Simulation summary

r²SCAN gives interstitial H at the interfaces of SiO2 on both polar surfaces of Al0.25Ga0.75N (3.6 Å into the amorphous SiO2 from interface 2, the N face, (000-1), of Al0.25Ga0.75N against SiO2, bonded to 1 O at charge +1, bonded to 1 Ga at charge -1) (remark: one site in one model; shallow levels aren't counted; includes a wider rearrangement of the stack) a stable charge state q at E_F = E_V (Al0.25Ga0.75N) of 1 e and a stable defect charge state at E_F = E_C of Al0.25Ga0.75N of -1 e. TASK gives an H interstitial near where Al2O3 meets the (0001) face of Al0.25Ga0.75N (4.8 Å into the amorphous Al2O3 from interface 1, the Ga face, (0001), of Al0.25Ga0.75N against Al2O3, bonded to 1 O at charge +1, bonded to 1 Al at charge -1) (remark: one site in one model; shallow levels aren't counted) a stable charge state q at E_F = E_V (Al0.25Ga0.75N) of 1 e and a stable defect charge state at E_F = E_C of Al0.25Ga0.75N of -1 e. HISS gives an N dangling bond (backed by two Si) near the interface of Si3N4 on the polar faces of Al0.25Ga0.75N (5.3 Å into the amorphous Si3N4 from interface 1, the metal face, (0001), of Al0.25Ga0.75N against Si3N4) (remark: one site in one model; shallow levels aren't counted) a stable charge state q at E_F = E_V (Al0.25Ga0.75N) of 1 e and a stable defect charge state at E_F = E_C of Al0.25Ga0.75N of -1 e.